DFT results

CoRhYP<sub>2</sub> in I-4m2, No. 119 by HSE06 (remark: not the ground state) -> magnetic moment 0.34 μB/atom
ScRuCo2C in P4/mmm, -2% biaxial strain in the (001) plane by TASK -> magnetic moment 0.20 μB/atom
FeLiBr<sub>4</sub> in I-4, No. 82 by HSE06 -> magnetic moment 0.83 μB/atom
Ti<sub>4</sub>N in Pm-3m, No. 221, on the lattice of Zr4N by LDA (VWN) -> magnetic moment 0.00 μB/atom
AlNi<sub>2</sub>AgO<sub>4</sub> in I-42m, No. 121, +2.4% biaxial strain in the (110) plane by PBEsol -> magnetic moment 0.50 μB/atom
NiCoPd<sub>2</sub>Ca<sub>2</sub>P<sub>4</sub> in C222, No. 21 by optB88-vdW -> magnetic moment 0.10 μB/atom
CaMoAsO6 in P312 by vdW-DF2 -> magnetic moment 0.00 μB/atom
Pd5Ni in P4/mmm by PBEsol -> magnetic moment 0.39 μB/atom
FeMn<sub>2</sub>Ti<sub>3</sub> in P4/mmm, No. 123 by LDA -> magnetic moment 0.00 μB/atom
FeIn3 in P42/mnm, on the lattice of RuIn3 by r²SCAN -> magnetic moment 0.51 μB/atom
FeCaSrBaO<sub>5</sub> in Imm2, No. 44, at 2 GPa by PBEsol (remark: doubtful) -> magnetic moment 0.31 μB/atom
V<sub>2</sub>S<sub>3</sub>Se in Pm, No. 6, on the lattice of Mo2S3Se by r2SCAN+rVV10 -> magnetic moment 0.33 μB/atom
SnCoFeV in F-43m, No. 216 by AM05 -> magnetic moment 0.49 μB/atom
RuMn<sub>2</sub>C<sub>6</sub>As<sub>6</sub> in P-31m, No. 162 by WC -> magnetic moment 0.67 μB/atom
NiCu in R-3m by AM05 -> magnetic moment 0.19 μB/atom
MnGe in P6/mmm, on the lattice of MnSn by optB88-vdW+SOC -> magnetic moment 1.16 μB/atom [experiment: unstrained MnGe (B20, P213): saturation moment per atom 0.95 μB (in a saturating field, 5 K, approximate; field-induced technical saturation above about 13 T, helimagnet, magnetization curves)]